With r2SCAN, we obtain for Zn2EuCaGe2 [P-3m1, #164] a calculated energy band gap of 0.00 eV.
With r2SCAN, we obtain for BiZnPd2 [P4/mmm, #123] a reflectance (λ = 450 nm) of 59 %, a reflectance (λ = 550 nm) of 61 %, a reflectance (λ = 633 nm) of 66 % and a reflectance (λ = 650 nm) of 67 %.